Relaxed structures from a DFT study of Cl on C's site at the Si core of the Frank partial of vacancy type in SiC (P63mc)

They can include metastable forms and reference structures, such as a clean host or a free molecule. Learned potentials proposed many of the starting structures, and made any amorphous part.

The defect in the perfect supercell (C383ClSi384, net moment 1 μB), relaxed in r2SCAN:
768
Lattice="15.992 -20.1532 0 15.992 20.1532 0 0 0 12.3107" pbc="T T T"
C 16.008 -18.192 0.027
C 17.775 -15.729 0
C 10.659 -13.223 -0.001
C 21.325 -13.222 0
Si 19.547 -12.591 -0.001
C 8.884 -10.7 0
C 14.215 -10.698 0
C 19.547 -10.698 0
Si 10.661 -10.076 0
Si 15.992 -10.075 -0.001
Si 21.323 -10.075 0
C 10.662 -8.188 0
C 15.992 -8.187 0
C 21.323 -8.188 0
Si 7.109 -7.561 0.001
Si 12.439 -7.557 0
Si 17.769 -7.556 0
Si 23.1 -7.557 0
C 7.111 -5.665 0.001
C 12.44 -5.662 0.001
C 17.769 -5.662 0
C 23.099 -5.663 0
Si 5.333 -5.049 0.003
Si 10.664 -5.04 0.001
Si 15.993 -5.039 0
Si 21.323 -5.039 0
C 5.34 -3.154 0.001
C 10.665 -3.151 0.001
C 15.993 -3.151 0
C 21.322 -3.151 -0.001
Si 8.89 -2.521 0.001
Si 14.217 -2.52 0.001
Si 19.546 -2.52 0
C 30.148 -0.65 0.016
C 8.891 -0.625 0.001
C 14.217 -0.626 0.001
C 19.544 -0.626 0
Si 10.668 -0.001 0.001
Si 15.993 -0.002 0
Si 21.321 -0.002 -0.001
C 5.344 1.895 0
C 10.666 1.887 0.001
C 15.993 1.886 0
C 21.32 1.887 -0.001
C 26.644 1.89 0.002
Si 7.122 2.525 -0.001
Si 12.443 2.518 0.001
Si 17.769 2.517 0
C 7.113 4.417 0.001
C 12.44 4.412 0.001
C 17.769 4.411 0
C 23.098 4.413 -0.001
C 28.427 4.425 0.001
Si 10.665 5.037 0.001
Si 15.993 5.034 0
Si 21.322 5.035 -0.001
C 10.662 6.924 0
C 15.992 6.921 0
C 21.322 6.923 0
Si 8.886 7.558 0
Si 14.215 7.552 0
Si 19.546 7.552 0
Si 24.875 7.558 -0.001
C 14.214 9.445 0
C 19.546 9.446 0
C 8.884 9.451 0
Si 10.661 10.074 0
Si 15.992 10.067 0
Si 21.323 10.07 0
C 10.66 11.961 0
C 15.991 11.953 -0.001
C 21.325 11.957 0
Si 12.437 12.59 0
C 12.435 14.485 -0.001
Si 15.992 15.077 0.004
Si 15.097 -17.616 1.536
C 15.099 -15.729 1.543
Si 13.321 -15.106 1.538
Si 18.658 -15.106 1.537
C 13.325 -13.219 1.539
C 18.659 -13.222 1.54
Si 11.548 -12.592 1.538
Si 16.879 -12.593 1.536
C 11.549 -10.698 1.539
C 16.881 -10.699 1.538
C 22.212 -10.699 1.539
Si 7.996 -10.079 1.539
Si 13.326 -10.076 1.538
Si 18.657 -10.075 1.539
C 7.997 -8.19 1.54
C 13.327 -8.187 1.539
C 18.657 -8.187 1.539
C 23.988 -8.189 1.539
Si 9.774 -7.558 1.539
Si 15.104 -7.556 1.539
Si 20.434 -7.557 1.539
Si 25.765 -7.558 1.539
C 9.775 -5.663 1.54
C 15.104 -5.662 1.539
C 20.434 -5.663 1.538
C 25.764 -5.664 1.538
Si 7.999 -5.043 1.54
Si 13.328 -5.039 1.539
Si 18.658 -5.039 1.538
Si 23.987 -5.039 1.538
C 2.723 -3.171 1.543
C 8.002 -3.152 1.541
C 13.329 -3.151 1.54
C 18.657 -3.151 1.538
C 23.986 -3.151 1.537
C 29.318 -3.159 1.543
Si 6.228 -2.525 1.542
Si 11.553 -2.52 1.54
Si 16.881 -2.52 1.539
Si 22.21 -2.519 1.538
Si 27.539 -2.519 1.538
Cl 0.892 -0.617 1.54
C 6.234 -0.625 1.544
C 11.553 -0.625 1.54
C 16.88 -0.626 1.539
C 22.208 -0.625 1.538
C 27.536 -0.623 1.541
Si 8.013 0 1.542
Si 13.33 -0.002 1.54
Si 18.657 -0.002 1.538
Si 23.985 -0.001 1.536
Si 29.304 0.01 1.53
Si 2.973 0.111 1.549
C 2.694 1.916 1.546
C 8.004 1.889 1.541
C 13.329 1.886 1.54
C 18.656 1.886 1.538
C 23.982 1.888 1.538
C 29.316 1.896 1.535
Si 4.483 2.55 1.543
Si 9.781 2.52 1.54
Si 15.106 2.517 1.539
Si 20.433 2.517 1.538
Si 25.758 2.519 1.536
C 4.451 4.429 1.541
C 9.777 4.413 1.54
C 15.104 4.411 1.539
C 20.433 4.412 1.538
C 25.762 4.415 1.538
Si 8.002 5.041 1.54
Si 13.329 5.035 1.539
Si 18.657 5.034 1.539
Si 23.986 5.037 1.538
C 7.998 6.928 1.54
C 13.326 6.922 1.539
C 18.657 6.922 1.539
C 23.987 6.926 1.538
Si 6.222 7.561 1.539
Si 11.55 7.554 1.539
Si 16.881 7.552 1.539
Si 22.21 7.555 1.539
C 11.547 9.446 1.539
C 16.881 9.445 1.54
C 22.211 9.449 1.54
Si 7.997 10.077 1.539
Si 13.324 10.067 1.539
Si 18.658 10.067 1.54
C 13.321 11.951 1.54
C 18.66 11.954 1.54
Si 15.097 12.577 1.54
Si 20.439 12.584 1.54
C 15.085 14.463 1.54
C 20.442 14.473 1.541
Si 13.319 15.101 1.541
Si 18.65 15.075 1.541
Si 16.879 17.025 1.54
C 15.983 -18.236 3.097
Si 17.776 -17.621 3.092
C 17.769 -15.736 3.077
Si 15.987 -15.106 3.075
C 10.66 -13.224 3.077
C 15.993 -13.221 3.078
C 21.325 -13.222 3.079
Si 14.213 -12.59 3.076
Si 19.547 -12.591 3.078
C 8.884 -10.701 3.078
C 14.215 -10.697 3.078
C 19.546 -10.698 3.078
Si 10.661 -10.076 3.077
Si 15.992 -10.074 3.077
Si 21.323 -10.075 3.078
C 10.662 -8.188 3.078
C 15.992 -8.187 3.077
C 21.323 -8.188 3.078
Si 7.109 -7.561 3.079
Si 12.439 -7.557 3.078
Si 17.769 -7.556 3.078
Si 23.099 -7.557 3.078
C 7.111 -5.665 3.08
C 12.44 -5.662 3.078
C 17.769 -5.662 3.078
C 23.099 -5.663 3.077
Si 5.333 -5.048 3.078
Si 10.664 -5.04 3.079
Si 15.993 -5.039 3.078
Si 21.322 -5.039 3.077
Si 26.651 -5.042 3.078
C 5.34 -3.153 3.083
C 10.665 -3.151 3.079
C 15.993 -3.151 3.078
C 21.321 -3.151 3.077
C 26.65 -3.152 3.077
Si 3.569 -2.531 3.085
Si 8.89 -2.521 3.081
Si 14.217 -2.52 3.078
Si 19.545 -2.52 3.077
Si 24.873 -2.52 3.076
C 3.588 -0.622 3.105
C 8.892 -0.625 3.082
C 14.217 -0.626 3.078
C 19.544 -0.626 3.077
C 24.87 -0.625 3.077
C 30.184 -0.623 3.088
Si 5.38 0.006 3.099
Si 10.669 -0.001 3.08
Si 15.993 -0.002 3.078
Si 21.32 -0.002 3.076
Si 26.643 0.002 3.073
C 5.348 1.895 3.086
C 10.667 1.887 3.08
C 15.992 1.886 3.078
C 21.319 1.887 3.077
C 26.648 1.89 3.076
Si 7.125 2.526 3.084
Si 12.443 2.518 3.079
Si 17.769 2.517 3.077
Si 23.096 2.518 3.076
Si 28.422 2.526 3.075
C 7.113 4.418 3.08
C 12.44 4.412 3.079
C 17.769 4.411 3.078
C 23.097 4.413 3.076
C 28.427 4.42 3.077
Si 5.338 5.047 3.083
Si 10.665 5.037 3.079
Si 15.993 5.034 3.078
Si 21.321 5.035 3.077
Si 26.648 5.04 3.076
C 10.662 6.924 3.079
C 15.992 6.921 3.078
C 21.322 6.924 3.078
Si 8.886 7.558 3.079
Si 14.215 7.552 3.078
Si 19.546 7.552 3.078
Si 24.875 7.557 3.077
C 14.214 9.445 3.078
C 19.546 9.446 3.079
C 8.884 9.451 3.078
Si 10.661 10.073 3.078
Si 15.992 10.067 3.079
Si 21.323 10.07 3.079
C 10.659 11.961 3.078
C 15.991 11.954 3.08
C 21.325 11.958 3.081
Si 12.436 12.588 3.079
Si 17.772 12.577 3.085
C 12.433 14.482 3.081
C 17.779 14.464 3.096
Si 15.994 15.075 3.074
C 15.964 16.982 3.129
Si 14.203 17.621 3.086
Si 31.832 0.113 3.35
Si 15.082 -17.603 4.644
C 15.099 -15.722 4.62
Si 13.317 -15.106 4.616
Si 18.658 -15.11 4.62
C 13.325 -13.22 4.616
C 18.658 -13.223 4.616
Si 11.547 -12.592 4.616
Si 16.881 -12.589 4.616
C 11.549 -10.698 4.616
C 16.881 -10.697 4.616
C 22.212 -10.699 4.617
Si 7.996 -10.078 4.617
Si 13.326 -10.074 4.616
Si 18.658 -10.074 4.616
C 7.997 -8.189 4.618
C 13.327 -8.186 4.616
C 18.658 -8.187 4.616
C 23.987 -8.189 4.617
Si 9.774 -7.558 4.617
Si 15.104 -7.556 4.616
Si 20.434 -7.556 4.616
Si 25.764 -7.559 4.617
C 9.775 -5.663 4.618
C 15.105 -5.662 4.617
C 20.434 -5.662 4.616
C 25.762 -5.665 4.616
Si 7.999 -5.042 4.619
Si 13.329 -5.039 4.617
Si 18.658 -5.039 4.616
Si 23.986 -5.04 4.616
C 8.002 -3.152 4.62
C 13.329 -3.151 4.617
C 18.657 -3.151 4.616
C 23.985 -3.151 4.615
C 29.311 -3.155 4.62
C 2.665 -3.146 4.618
Si 6.228 -2.525 4.624
Si 11.554 -2.52 4.618
Si 16.881 -2.52 4.617
Si 22.209 -2.52 4.615
Si 27.533 -2.524 4.618
C 6.237 -0.627 4.632
C 11.554 -0.626 4.619
C 16.88 -0.626 4.617
C 22.206 -0.625 4.615
C 27.526 -0.626 4.618
Si 2.676 0.016 4.639
Si 8.013 0 4.625
Si 13.331 -0.002 4.618
Si 18.657 -0.002 4.616
Si 23.981 -0.001 4.614
Si 29.285 0.008 4.641
C 2.67 1.896 4.623
C 8.006 1.888 4.621
C 13.329 1.886 4.618
C 18.656 1.886 4.616
C 23.983 1.888 4.614
C 29.307 1.897 4.619
Si 4.453 2.527 4.624
Si 9.782 2.519 4.62
Si 15.106 2.517 4.617
Si 20.432 2.517 4.615
Si 25.759 2.521 4.614
C 4.444 4.418 4.618
C 9.777 4.413 4.618
C 15.104 4.411 4.617
C 20.433 4.412 4.616
C 25.761 4.416 4.614
Si 8.001 5.04 4.62
Si 13.329 5.035 4.617
Si 18.657 5.034 4.616
Si 23.985 5.037 4.615
C 7.998 6.927 4.618
C 13.327 6.923 4.617
C 18.657 6.922 4.617
C 23.986 6.926 4.616
Si 6.221 7.561 4.619
Si 11.55 7.555 4.617
Si 16.881 7.552 4.617
Si 22.21 7.555 4.617
C 11.549 9.448 4.617
C 16.881 9.445 4.618
C 22.212 9.449 4.618
Si 7.996 10.076 4.617
Si 13.326 10.069 4.617
Si 18.659 10.066 4.62
C 13.324 11.955 4.617
C 18.66 11.952 4.622
Si 15.1 12.583 4.622
Si 20.435 12.589 4.619
C 15.098 14.472 4.624
C 20.437 14.488 4.62
Si 13.324 15.104 4.618
Si 18.659 15.103 4.622
Si 16.875 17.623 4.633
C 0.896 -0.622 4.65
C 15.987 -18.256 6.155
Si 17.766 -17.626 6.168
C 17.767 -15.733 6.157
Si 15.989 -15.101 6.159
C 10.659 -13.223 6.154
C 15.993 -13.217 6.154
C 21.324 -13.225 6.156
Si 14.213 -12.588 6.155
Si 19.547 -12.592 6.156
C 8.884 -10.7 6.155
C 14.215 -10.695 6.154
C 19.546 -10.698 6.155
Si 10.661 -10.076 6.155
Si 15.992 -10.073 6.155
Si 21.323 -10.075 6.156
C 10.662 -8.187 6.156
C 15.992 -8.186 6.155
C 21.322 -8.188 6.155
Si 7.108 -7.559 6.156
Si 12.439 -7.557 6.156
Si 17.769 -7.556 6.155
Si 23.099 -7.557 6.155
C 7.109 -5.663 6.157
C 12.44 -5.662 6.156
C 17.769 -5.662 6.155
C 23.098 -5.663 6.155
Si 5.333 -5.042 6.158
Si 10.664 -5.04 6.156
Si 15.993 -5.039 6.155
Si 21.322 -5.039 6.155
Si 26.65 -5.042 6.155
C 5.332 -3.15 6.159
C 10.665 -3.151 6.157
C 15.993 -3.151 6.155
C 21.321 -3.151 6.154
C 26.647 -3.153 6.155
Si 3.555 -2.519 6.163
Si 8.89 -2.521 6.159
Si 14.218 -2.52 6.156
Si 19.545 -2.52 6.155
Si 24.871 -2.52 6.155
C 3.557 -0.622 6.163
C 8.894 -0.626 6.161
C 14.217 -0.626 6.156
C 19.543 -0.626 6.154
C 24.865 -0.625 6.153
C 30.199 -0.624 6.154
Si 5.337 0.001 6.165
Si 10.669 -0.001 6.159
Si 15.994 -0.002 6.156
Si 21.319 -0.002 6.154
Si 26.637 0.001 6.158
Si 31.973 0.008 6.203
C 5.338 1.889 6.158
C 10.667 1.887 6.158
C 15.993 1.886 6.156
C 21.318 1.887 6.153
C 26.644 1.89 6.153
Si 7.115 2.521 6.158
Si 12.443 2.518 6.157
Si 17.769 2.517 6.155
Si 23.094 2.519 6.153
Si 28.417 2.527 6.16
C 7.11 4.415 6.156
C 12.44 4.412 6.156
C 17.769 4.41 6.155
C 23.096 4.413 6.154
C 28.424 4.421 6.153
Si 5.334 5.041 6.159
Si 10.665 5.037 6.157
Si 15.993 5.034 6.156
Si 21.321 5.035 6.154
Si 26.647 5.041 6.154
C 10.662 6.924 6.156
C 15.992 6.922 6.156
C 21.322 6.923 6.155
Si 8.886 7.558 6.157
Si 14.216 7.553 6.156
Si 19.546 7.552 6.156
Si 24.874 7.558 6.155
C 14.215 9.447 6.156
C 19.547 9.446 6.157
C 8.884 9.451 6.156
Si 10.661 10.074 6.156
Si 15.993 10.069 6.157
Si 21.323 10.072 6.156
C 10.659 11.961 6.156
C 15.993 11.956 6.158
C 21.324 11.962 6.157
Si 12.436 12.589 6.155
Si 17.769 12.589 6.157
C 12.433 14.482 6.155
C 17.768 14.488 6.159
Si 15.988 15.106 6.158
C 15.989 17 6.163
Si 14.208 17.628 6.16
Si 15.1 -17.612 7.689
C 15.095 -15.721 7.688
Si 13.319 -15.103 7.691
Si 18.658 -15.108 7.697
C 13.324 -13.216 7.692
C 18.659 -13.221 7.694
Si 11.547 -12.591 7.693
Si 16.88 -12.59 7.695
C 11.549 -10.697 7.694
C 16.881 -10.696 7.694
C 22.211 -10.7 7.694
Si 7.996 -10.078 7.694
Si 13.326 -10.075 7.694
Si 18.658 -10.074 7.694
C 7.997 -8.189 7.695
C 13.327 -8.186 7.694
C 18.658 -8.186 7.694
C 23.987 -8.189 7.694
Si 9.774 -7.558 7.695
Si 15.104 -7.556 7.694
Si 20.434 -7.556 7.694
Si 25.764 -7.559 7.695
C 9.775 -5.663 7.695
C 15.105 -5.662 7.694
C 20.434 -5.662 7.694
C 25.762 -5.665 7.694
Si 7.999 -5.041 7.696
Si 13.329 -5.039 7.695
Si 18.658 -5.039 7.694
Si 23.986 -5.039 7.694
C 7.999 -3.151 7.696
C 13.329 -3.151 7.695
C 18.657 -3.151 7.694
C 23.984 -3.151 7.693
C 29.311 -3.165 7.69
C 2.664 -3.149 7.699
Si 6.223 -2.521 7.698
Si 11.554 -2.52 7.696
Si 16.881 -2.52 7.694
Si 22.209 -2.52 7.693
Si 27.536 -2.521 7.693
C 0.881 -0.618 7.709
C 6.226 -0.625 7.698
C 11.555 -0.626 7.696
C 16.881 -0.626 7.695
C 22.204 -0.626 7.692
C 27.527 -0.624 7.687
Si 2.656 0.003 7.706
Si 8.003 -0.001 7.697
Si 13.331 -0.002 7.695
Si 18.657 -0.002 7.694
Si 23.98 -0.001 7.693
Si 29.3 -0.001 7.69
C 2.673 1.891 7.695
C 8.001 1.888 7.697
C 13.33 1.886 7.695
C 18.656 1.886 7.694
C 23.978 1.888 7.69
C 29.311 1.895 7.692
Si 4.446 2.521 7.696
Si 9.778 2.519 7.696
Si 15.106 2.517 7.695
Si 20.433 2.517 7.693
Si 25.753 2.52 7.691
C 4.444 4.416 7.695
C 9.775 4.413 7.695
C 15.104 4.411 7.695
C 20.433 4.411 7.694
C 25.759 4.416 7.691
Si 7.999 5.039 7.695
Si 13.329 5.035 7.695
Si 18.657 5.034 7.694
Si 23.984 5.038 7.693
C 7.997 6.926 7.695
C 13.327 6.923 7.695
C 18.657 6.921 7.694
C 23.986 6.927 7.693
Si 6.221 7.559 7.695
Si 11.551 7.556 7.695
Si 16.881 7.552 7.695
Si 22.21 7.555 7.694
C 11.55 9.449 7.695
C 16.882 9.445 7.695
C 22.212 9.45 7.694
Si 7.996 10.076 7.695
Si 13.327 10.072 7.695
Si 18.658 10.07 7.695
C 13.326 11.959 7.695
C 18.658 11.96 7.695
Si 15.103 12.589 7.695
Si 20.434 12.593 7.695
C 15.101 14.483 7.695
C 20.434 14.489 7.696
Si 13.322 15.104 7.693
Si 18.655 15.113 7.698
Si 16.874 17.641 7.703
C 16.008 -18.224 9.189
Si 17.766 -17.618 9.222
C 17.772 -15.726 9.235
Si 15.984 -15.112 9.236
C 10.658 -13.222 9.232
C 15.992 -13.22 9.231
C 21.324 -13.225 9.233
Si 14.214 -12.591 9.233
Si 19.547 -12.591 9.233
C 8.884 -10.7 9.233
C 14.215 -10.697 9.232
C 19.547 -10.698 9.233
Si 10.661 -10.076 9.233
Si 15.992 -10.075 9.233
Si 21.323 -10.075 9.233
C 10.662 -8.187 9.233
C 15.992 -8.186 9.233
C 21.323 -8.187 9.233
Si 7.108 -7.56 9.233
Si 12.439 -7.557 9.233
Si 17.769 -7.556 9.233
Si 23.099 -7.557 9.233
C 7.11 -5.664 9.234
C 12.44 -5.662 9.233
C 17.769 -5.662 9.233
C 23.098 -5.663 9.233
Si 5.333 -5.043 9.235
Si 10.664 -5.04 9.234
Si 15.993 -5.039 9.233
Si 21.322 -5.039 9.233
Si 26.652 -5.039 9.232
C 5.333 -3.152 9.236
C 10.665 -3.151 9.234
C 15.993 -3.151 9.233
C 21.321 -3.151 9.233
C 26.649 -3.152 9.231
Si 3.556 -2.52 9.237
Si 8.89 -2.521 9.234
Si 14.217 -2.52 9.234
Si 19.546 -2.52 9.233
Si 24.874 -2.518 9.231
C 3.562 -0.623 9.238
C 8.892 -0.626 9.234
C 14.217 -0.626 9.234
C 19.544 -0.626 9.233
C 24.866 -0.624 9.228
C 30.179 -0.647 9.196
Si 5.335 0.002 9.232
Si 10.668 -0.002 9.234
Si 15.994 -0.002 9.233
Si 21.32 -0.002 9.232
Si 26.644 0.001 9.231
C 5.336 1.89 9.236
C 10.666 1.887 9.234
C 15.993 1.886 9.233
C 21.32 1.887 9.232
C 26.637 1.891 9.223
Si 7.113 2.521 9.235
Si 12.442 2.518 9.234
Si 17.769 2.517 9.233
Si 23.096 2.518 9.232
Si 28.407 2.535 9.228
C 7.111 4.415 9.234
C 12.44 4.412 9.233
C 17.769 4.41 9.233
C 23.098 4.413 9.232
C 28.422 4.428 9.224
Si 5.334 5.041 9.233
Si 10.664 5.037 9.233
Si 15.993 5.034 9.233
Si 21.322 5.035 9.232
Si 26.648 5.043 9.23
C 10.662 6.924 9.233
C 15.992 6.922 9.233
C 21.322 6.923 9.233
Si 8.886 7.558 9.233
Si 14.216 7.553 9.233
Si 19.546 7.552 9.232
Si 24.874 7.559 9.232
C 14.215 9.447 9.233
C 19.547 9.445 9.232
C 8.884 9.451 9.233
Si 10.661 10.074 9.233
Si 15.993 10.069 9.233
Si 21.323 10.072 9.233
C 10.66 11.962 9.233
C 15.993 11.955 9.232
C 21.324 11.961 9.233
Si 12.437 12.591 9.233
Si 17.769 12.589 9.234
C 12.434 14.484 9.232
C 17.769 14.485 9.233
Si 15.988 15.108 9.236
C 15.988 16.996 9.234
Si 14.206 17.628 9.226
Si 31.935 0.042 9.265
Si 15.083 -17.681 10.743
C 0.936 -0.652 10.743
Si 29.339 0.035 10.743
C 15.095 -15.741 10.76
Si 13.328 -15.114 10.766
Si 18.66 -15.106 10.771
C 13.323 -13.221 10.77
C 18.659 -13.219 10.772
Si 11.548 -12.593 10.771
Si 16.879 -12.593 10.771
C 11.549 -10.698 10.771
C 16.881 -10.698 10.772
C 22.212 -10.699 10.772
Si 7.996 -10.078 10.772
Si 13.326 -10.075 10.771
Si 18.657 -10.075 10.772
C 7.997 -8.189 10.772
C 13.327 -8.187 10.772
C 18.657 -8.187 10.772
C 23.988 -8.189 10.772
Si 9.774 -7.558 10.772
Si 15.104 -7.557 10.772
Si 20.434 -7.556 10.772
Si 25.764 -7.558 10.772
C 9.775 -5.663 10.773
C 15.104 -5.662 10.772
C 20.434 -5.662 10.772
C 25.763 -5.664 10.771
Si 7.999 -5.042 10.773
Si 13.328 -5.039 10.772
Si 18.658 -5.039 10.772
Si 23.987 -5.039 10.771
C 2.67 -3.159 10.778
C 8.002 -3.152 10.773
C 13.329 -3.151 10.773
C 18.657 -3.151 10.772
C 23.987 -3.151 10.771
C 29.312 -3.157 10.769
Si 6.227 -2.525 10.771
Si 11.553 -2.52 10.773
Si 16.881 -2.52 10.772
Si 22.21 -2.519 10.771
Si 27.539 -2.509 10.767
C 6.233 -0.627 10.768
C 11.554 -0.626 10.773
C 16.881 -0.626 10.772
C 22.208 -0.625 10.771
C 27.534 -0.617 10.759
Si 2.666 0.01 10.764
Si 8.009 0 10.771
Si 13.33 -0.002 10.773
Si 18.657 -0.002 10.772
Si 23.985 -0.001 10.77
C 2.666 1.895 10.773
C 8.004 1.888 10.772
C 13.329 1.886 10.772
C 18.657 1.886 10.772
C 23.984 1.888 10.77
C 29.267 1.924 10.761
Si 4.446 2.526 10.771
Si 9.78 2.519 10.772
Si 15.106 2.517 10.772
Si 20.433 2.517 10.771
Si 25.762 2.519 10.769
C 4.446 4.418 10.774
C 9.776 4.413 10.772
C 15.104 4.411 10.772
C 20.433 4.412 10.771
C 25.763 4.416 10.77
Si 8.001 5.04 10.771
Si 13.329 5.035 10.772
Si 18.657 5.034 10.772
Si 23.987 5.037 10.771
C 7.997 6.927 10.772
C 13.327 6.922 10.772
C 18.657 6.922 10.772
C 23.987 6.926 10.771
Si 6.221 7.561 10.771
Si 11.55 7.555 10.772
Si 16.881 7.552 10.772
Si 22.211 7.555 10.771
C 11.549 9.448 10.772
C 16.881 9.445 10.772
C 22.211 9.449 10.771
Si 7.996 10.077 10.772
Si 13.326 10.07 10.772
Si 18.659 10.066 10.77
C 13.324 11.956 10.772
C 18.661 11.951 10.769
Si 15.1 12.584 10.769
Si 20.436 12.588 10.772
C 15.098 14.47 10.767
C 20.44 14.483 10.773
Si 13.325 15.109 10.771
Si 18.662 15.1 10.771
Si 16.883 17.63 10.766
Si 31.64 0.258 11.72
Si 17.77 -17.617 12.308
Si 15.983 -15.121 12.298
C 15.991 -13.227 12.309
Si 14.214 -12.594 12.308
Si 26.652 -5.038 12.309
C 26.653 -3.149 12.309
Si 3.568 -2.533 12.309
Si 24.876 -2.518 12.309
C 3.582 -0.622 12.304
C 24.874 -0.624 12.309
Si 5.374 0.007 12.302
Si 26.654 0.001 12.3
Si 23.097 2.518 12.309
Si 28.414 2.533 12.3
Si 5.338 5.047 12.308
Si 26.651 5.041 12.309
Si 17.772 12.577 12.306
C 17.778 14.463 12.297
C 15.963 16.98 12.265
Si 14.202 17.63 12.308
